| Formula | Symmetry | Case | Theory | Remark | Result |
|---|---|---|---|---|---|
| Mg₂ZnSnO₄ | C2/m | - | DFT-PBEsol | doubtful: it relaxed to a cell whose proportions differ from the given one's by over 8% | calculated smallest direct gap 1.456 eV |
| LuSiO | R3̄m | +1.12% shear strain between [11-20] and [1-100] | r2SCAN-L | doubtful | mean electron effective mass 0.78 electron masses |
| CsZnP | P6̄m2 | -1.6% uniaxial strain along [1-100] | DFT-r2SCAN | - | energy relative to the unstrained cell 2.100 meV/atom; uniaxial stress, positive in tension -1.493 GPa |
| Cd₃Hg₂S₅ | Imm2 | +1.5% biaxial strain in the (001) plane | DFT-r2SCAN | - | hole mass (harmonic mean over directions) 0.249 m_e; energy relative to the unstrained cell 1.410 meV/atom; mean in-plane stress, positive in tension 0.621 GPa |